Bi4O3(BO3)2 (P21/c); revPBE; calculated least direct gap 2.95 eV; vs expt.: band gap 3.02 eV
trigonal Mg3Sb2; GGA-PBEsol; formation energy -0.38 eV per atom; vs expt.: formation enthalpy -68.1 kcal/mol, or -0.591 eV/atom